HSE06@PBE gives a (11-20)-oriented Al2 Ga1 Sb3 surface [P3m1] (4.4 Å thick film) an electron affinity (EA) of 3.47 eV.

revPBE+D3(BJ) predicts that the (001) surface of rock-salt LiBr [Fm-3m] (13.5 Å film) has an electron affinity (EA) of 1.49 eV.